First-principles data

r²SCAN run on amorphous InGaZnO4 (cooled at 3 K/ps), Zn atom (bonded to 4 O and 1 H; to 4 O without the defect; 1.84 Å from the defect) at an O vacancy holding one H (charge -1; as H on metal; the missing O was bonded to 2 Ga and 2 Zn; nearest metals Zn at 1.3 Å, Zn at 1.6 Å, Ga at 2.3 Å, In at 2.8 Å and Ga at 3.2 Å) (remark: such values missed their lab check; a learned potential made the glass; it may ionize in a larger cell; metals trap two of the electrons, and in HSE06 such forms are almost never as stable as charge +1) finished: quadrupole coupling C_Q of ⁶⁷Zn = -10.1 MHz, field-gradient asymmetry η = 0.50